Simulation summary

Within r2SCAN with HSE06 band edges, the silver self-interstitial in silver molybdenum oxide Ag6Mo10O33 [P-1, No. 2] (remark: further charges may be stable) is found to have a number of unpaired electrons per defect of charge +1 of 0.00 and a number of unpaired electrons per defect of charge 0 of 1.